Simulation summary

Q: What does B2GP-PLYP-D3(BJ)//ωB97X-D3(BJ) give for the gas-phase dissociative electron attachment e⁻ + Ni(dmap) → Ni⁻ + dmap (dmap: 1-dimethylamino-2-propoxo) (remark: not checked against measurements; the double hybrid and the other functionals disagree; spin-contaminated; an electronic state is unsure)?
A: The 0 K thermochemical limit for the reaction is 1.80 eV.

Task: estimate the r²SCAN-D4//ωB97X-D3(BJ) result for the reaction AsI2(g) + e⁻ → AsI⁺(g) + I(g) + 2e⁻ (remark: not checked against measurements).
Answer: 0 K thermochemical limit for the reaction 10.54 eV

Task: estimate the B2GP-PLYP-D3(BJ)//ωB97X-D3(BJ) result for the gas-phase dissociative ionization e⁻ + Ir(thd)(CO)2 → Ir(thd)(CO) + CO⁺ + 2 e⁻ (thd: 2,2,6,6-tetramethyl-3,5-heptanedionato) (remark: not checked against measurements).
Answer: 0 K thermochemical limit for the reaction 17.20 eV

Q: What does B2GP-PLYP-D3(BJ)//ωB97X-D3(BJ) give for the gas-phase dissociative ionization e⁻ + MoOCl4 → MoOCl3⁺ + Cl + 2 e⁻ (remark: not checked against measurements)?
A: The 0 K thermochemical limit for the reaction is 10.62 eV.

Task: estimate the B2GP-PLYP-D3(BJ)//ωB97X-D3(BJ) result for the gas-phase reaction e + SnOBr → SnO + Br⁺ + 2e (remark: not checked against measurements).
Answer: 0 K thermochemical limit for the reaction 12.81 eV

Q: What does PBE0-D3(BJ)//ωB97X-D3(BJ) give for the gas-phase DEA channel SiH(CH=CH2) + e⁻ → SiH⁻ + C2H3 (remark: not checked against measurements)?
A: The 0 K thermochemical limit for the reaction is 2.17 eV.

Q: What does r²SCAN-D4//ωB97X-D3(BJ) give for the gas-phase dissociative electron attachment e⁻ + SnCl3(NMe2) → SnCl3 + NMe2⁻ (remark: not checked against measurements)?
A: The 0 K thermochemical limit for the reaction is 1.77 eV.

Q: What does ωB97M-V//ωB97X-D3(BJ) give for the gas-phase dissociative ionization e⁻ + Ta(CH2Ph)Cl4 → Ta(CH2Ph)Cl3 + Cl⁺ + 2 e⁻ (remark: not checked against measurements)?
A: The 0 K thermochemical limit for the reaction is 16.68 eV.

Q: What does PBE0-D3(BJ)//ωB97X-D3(BJ) give for the gas-phase dissociative electron attachment e⁻ + BCl2(OEt) → BCl2 + OEt⁻ (remark: not checked against measurements)?
A: The 0 K thermochemical limit for the reaction is 4.10 eV.

Q: What does ωB97M-V//ωB97X-D3(BJ) give for the gas-phase dissociative ionization e⁻ + 1,3-C4H6 → CH2CHCCH2 + H⁺ + 2 e⁻ (parent molecule: 1,3-butadiene)?
A: The 0 K thermochemical limit for the reaction is 17.65 eV.

Q: What does CCSD(T)//ωB97X-D3(BJ) give for the gas-phase ion-pair formation e⁻ + NEt3 → CH3CH2N(CH2CH2)CH2CH3⁺ (rearranged) + H⁻ + e⁻ (parent molecule: triethylamine) (remark: not checked against measurements)?
A: The 0 K thermochemical limit for the reaction is 7.97 eV.

Task: estimate the CCSD(T)//ωB97X-D3(BJ) result for the gas-phase reaction e + O2CH → CO2 + H⁺ + 2e (parent molecule: the neutral radical of the formato ligand) (remark: not checked against measurements).
Answer: 0 K thermochemical limit for the reaction 12.97 eV